Calculated properties

Within a mean-field microkinetic model on RPBE//rev-vdW-DF2 (worse than guessing on published processes), thermal ALD of Ni2Al3 on Al-terminated Ni2Al3(10-11) from Ni(CH2CHCH2)2, then Al(CH3)3 (doses: 10 Pa for 2 s then 100 Pa for 10 s, with 5 s purges) (remark: this model missed its lab check; growth from the precursor alone may be false; the precursor already loosens a ligand as it lands; the model has no sink for the precursor's carbon, so any that stays limits growth; saturation is unsure, as dense layers rebuild the surface; the cycles deposit an excess of the co-reactant's metal, with solid C favoured; the co-reactant alone keeps depositing its own metal) is found to have a net Al growth per cycle at 400 °C of 18 atoms/nm² and a net Ni growth per cycle at 400 °C of 0.10 atoms/nm².